tetragonal LaOF by DFT-PBEsol (remark: without LO-TO splitting) => highest optical phonon frequency at Γ 506 cm-1